First-principles data

| formula | space group | theory | result |
|---|---|---|---|
| BeNa2O4Si | P2_1/c | r2SCAN | B0 94 GPa |
| BSb3Ti5 | P6_3/mcm | r2SCAN | square root of the Fermi-surface average of v_F² 2.93 10⁵ m/s; ωp,a 2.09 eV; unscreened plasma frequency along b 2.09 eV; Drude plasma frequency for E ∥ c 2.32 eV |
| Si2Zr | Cmcm | r2SCAN | lowest principal value of ρe-ph at 300 K from r2SCAN with any correction for spin-orbit interaction 12.50 μΩ cm |
| B2Co3Sc | P6/mmm | Meep, on r²SCAN | WGP ER (λ = 365 nm) 27.9 dB; WGP transmittance at 365 nm 65 % |